DFT results

## ZnO (wurtzite, [V_O] = 2.08% of O sites, uncompensated), stress-free, Zn48O47 cell
r²SCAN+rVV10 results
average QTAIM atomic charge of Zn: 1.26 e
average QTAIM atomic charge of O: -1.29 e

## layered hexagonal ZnO co-doped with 16.7 cat% Li and 16.7 cat% B, held flat, stress-free, one quasi-random Zn32Li8B8O48 cell
r²SCAN+rVV10 results
average QTAIM atomic charge of Zn: 1.30 e
average QTAIM atomic charge of Li: 0.90 e
average QTAIM atomic charge of B: 2.42 e
average QTAIM atomic charge of O: -1.42 e

## w-ZnO:Ca with Ca at 8.33% of cation sites, (0001) film at 0% biaxial strain, one quasi-random Zn44Ca4O48 cell
r²SCAN+rVV10 results
average QTAIM atomic charge of Zn: 1.28 e
average QTAIM atomic charge of Ca: 1.54 e
average QTAIM atomic charge of O: -1.30 e

## halite-type ZnO with magnesium replacing 33.3% of the host cations, stress-free, one quasi-random Zn32Mg16O48 cell
r²SCAN+rVV10 results
average QTAIM atomic charge of Zn: 1.33 e
average QTAIM atomic charge of Mg: 1.75 e
average QTAIM atomic charge of O: -1.47 e

## random wurtzite Zn0.833Mg0.167O alloy
r²SCAN results
mean q_Bader(Zn): 1.28 e
mean q_Bader(Mg): 1.74 e
mean q_Bader(O): -1.36 e

## halite-type ZnO with strontium replacing 4.17% of the host cations, stress-free, one quasi-random Zn46Sr2O48 cell
r²SCAN+rVV10 results
average QTAIM atomic charge of Zn: 1.33 e
average QTAIM atomic charge of Sr: 1.52 e
average QTAIM atomic charge of O: -1.33 e

## wurtzite ZnO co-doped with Li (8.33% of cation sites) and Sc (8.33% of cation sites), stress-free, one quasi-random Zn40Li4Sc4O48 cell
r²SCAN+rVV10 results
average QTAIM atomic charge of Zn: 1.28 e
average QTAIM atomic charge of Li: 0.89 e
average QTAIM atomic charge of Sc: 2.03 e
average QTAIM atomic charge of O: -1.31 e

## layered hexagonal ZnO co-doped with 16.7 cat% Na and 16.7 cat% Al, held flat, stress-free, one quasi-random Zn32Na8Al8O48 cell
r²SCAN+rVV10 results
average QTAIM atomic charge of Zn: 1.30 e
average QTAIM atomic charge of Na: 0.85 e
average QTAIM atomic charge of Al: 2.57 e
average QTAIM atomic charge of O: -1.44 e

## ZnO held in the flat h-BN-type structure with 50% cation substitution by magnesium arranged as complete [0001] columns, stress-free, Zn24Mg24O48 cell
r²SCAN+rVV10 results
average QTAIM atomic charge of Zn: 1.30 e
average QTAIM atomic charge of Mg: 1.74 e
average QTAIM atomic charge of O: -1.52 e

## layered hexagonal polymorph of ZnO with its layers kept planar, clamped to the wurtzite phase's (0001) plane at +3% biaxial strain
r²SCAN+rVV10 results
average QTAIM atomic charge of Zn: 1.31 e
average QTAIM atomic charge of O: -1.31 e

## NaCl-type ZnO with 4.17% Na and 4.17% Sc substitution on the cation sublattice, stress-free, one quasi-random Zn44Na2Sc2O48 cell
r²SCAN+rVV10 results
average QTAIM atomic charge of Zn: 1.33 e
average QTAIM atomic charge of Sc: 2.07 e
average QTAIM atomic charge of Na: 0.85 e
average QTAIM atomic charge of O: -1.34 e

## zinc blende ZnO with Cd on 16.7% of the cation sites, stress-free, one quasi-random Zn40Cd8O48 cell
r²SCAN+rVV10 results
average QTAIM atomic charge of Zn: 1.28 e
average QTAIM atomic charge of Cd: 1.20 e
average QTAIM atomic charge of O: -1.27 e

## w-ZnO:Cd with Cd at 50% of cation sites, stress-free, one quasi-random Zn24Cd24O48 cell
r²SCAN+rVV10 results
average QTAIM atomic charge of Zn: 1.29 e
average QTAIM atomic charge of Cd: 1.21 e
average QTAIM atomic charge of O: -1.25 e

## w-Zn0.67Mg0.33O:Sr with Sr at 4.17% of cation sites, stress-free, one quasi-random Zn30Mg16Sr2O48 cell
r²SCAN+rVV10 results
average QTAIM atomic charge of Zn: 1.27 e
average QTAIM atomic charge of Mg: 1.73 e
average QTAIM atomic charge of Sr: 1.53 e
average QTAIM atomic charge of O: -1.44 e

## magnesium-doped zinc blende ZnO, 16.7 at.% on the cation sublattice, stress-free, one quasi-random Zn40Mg8O48 cell
r²SCAN+rVV10 results
average QTAIM atomic charge of Zn: 1.27 e
average QTAIM atomic charge of Mg: 1.73 e
average QTAIM atomic charge of O: -1.35 e

## Zn/W co-substituted Pca2₁ ZrO2 (Zn on 3.12% of cation sites, W on 3.12% of cation sites), stress-free, one quasi-random Zr30ZnWO64 cell
r²SCAN+rVV10 results
average QTAIM atomic charge of Zn: 1.41 e
average QTAIM atomic charge of Zr: 2.69 e
average QTAIM atomic charge of W: 3.14 e
average QTAIM atomic charge of O: -1.33 e

## wurtzite ZnO co-doped with Na (16.7% of cation sites) and Ga (16.7% of cation sites), stress-free, one quasi-random Zn32Na8Ga8O48 cell
r²SCAN+rVV10 results
average QTAIM atomic charge of Zn: 1.28 e
average QTAIM atomic charge of Na: 0.86 e
average QTAIM atomic charge of Ga: 1.90 e
average QTAIM atomic charge of O: -1.31 e

## w-ZnO:Cd with Cd at 25% of cation sites, (0001) film at -2% biaxial strain, one quasi-random Zn36Cd12O48 cell
r²SCAN+rVV10 results
average QTAIM atomic charge of Zn: 1.29 e
average QTAIM atomic charge of Cd: 1.21 e
average QTAIM atomic charge of O: -1.27 e

## layered hexagonal ZnO doped with 41.7 cat% Cd, held flat, stress-free, one quasi-random Zn28Cd20O48 cell
r²SCAN+rVV10 results
average QTAIM atomic charge of Zn: 1.30 e
average QTAIM atomic charge of Cd: 1.23 e
average QTAIM atomic charge of O: -1.27 e

## wurtzite Zn0.67Mg0.33O with La on 12.5% of the cation sites and compensating vacancies on 6.25% of the cation sites, stress-free, one quasi-random Zn23Mg16La6O48 cell
r²SCAN+rVV10 results
average QTAIM atomic charge of Zn: 1.26 e
average QTAIM atomic charge of Mg: 1.74 e
average QTAIM atomic charge of La: 2.07 e
average QTAIM atomic charge of O: -1.44 e

## ZrO2 (polar orthorhombic Pca2₁) doped with Zn on 3.12% of the cation sublattice and charge-balanced by vacancies on 1.56% of O sites, (111) film at +2% biaxial strain, one quasi-random Zr31ZnO63 cell
r²SCAN+rVV10 results
average QTAIM atomic charge of Zn: 1.36 e
average QTAIM atomic charge of Zr: 2.69 e
average QTAIM atomic charge of O: -1.34 e

## tetragonal P42/nmc Hf0.5Zr0.5O2 with Zn substituting 3.12% of the cation sites and charge-compensating vacancies on 1.56% of the O sites, clamped to the polar phase's (001) plane at -2% biaxial strain, in its own lowest orientation, one quasi-random Zr16Hf15ZnO63 cell
r²SCAN+rVV10 results
average QTAIM atomic charge of Zn: 1.36 e
average QTAIM atomic charge of Hf: 2.73 e
average QTAIM atomic charge of Zr: 2.69 e
average QTAIM atomic charge of O: -1.36 e

## wurtzite ZnO co-doped with Li (4.17% of cation sites) and Y (4.17% of cation sites), stress-free, one quasi-random Zn44Li2Y2O48 cell
r²SCAN+rVV10 results
average QTAIM atomic charge of Zn: 1.28 e
average QTAIM atomic charge of Li: 0.89 e
average QTAIM atomic charge of Y: 2.15 e
average QTAIM atomic charge of O: -1.30 e

## antipolar Pbca-ZrO2 with 3.12% of the host cations replaced by zinc and 1.56% of the oxygen sites left vacant to compensate, stress-free, one quasi-random Zr31ZnO63 cell
r²SCAN+rVV10 results
average QTAIM atomic charge of Zn: 1.37 e
average QTAIM atomic charge of Zr: 2.69 e
average QTAIM atomic charge of O: -1.34 e